Simulation summary

* Ca₄Al₆WO₁₆ in I4̄, no. 82: DFT-r2SCAN bandgap pressure coefficient αP 52.9 meV/GPa, theoretical change in band gap per unit volumetric strain -4.46 eV, theoretical volume deformation potential of the minimum direct band gap -4.46 eV, bulk modulus B 84.3 GPa [measured: Ca4Al6WO16 (sodalite type): bulk modulus = 59 GPa]
* C₈H₁₀Cl₂O₄Pb₂ in P2₁/c, no. 14: r2SCAN+rVV10 bandgap pressure coefficient αP 16.8 meV/GPa, theoretical change in band gap per unit volumetric strain -0.38 eV, theoretical volume deformation potential of the minimum direct band gap -0.38 eV, bulk modulus B 22.9 GPa